{"formula": "BaCu2P2", "sg": "P4/nmm", "xc": "GGA-PBEsol", "remark": "without LO-TO splitting", "ω_max(Γ) [cm-1]": 280}
{"formula": "Pt", "sg": "P6_3/mmc", "xc": "GGA-PBEsol", "remark": "without LO-TO splitting", "ω_max(Γ) [cm-1]": 190}
{"formula": "SrCaN12", "sg": "F222", "xc": "HSE06 hybrid DFT", "volume per atom [Å³ per atom]": 14.3}
{"formula": "Zr3Te2Se", "sg": "R32", "xc": "GGA-PBEsol", "volume per atom [Å³ per atom]": 22.1}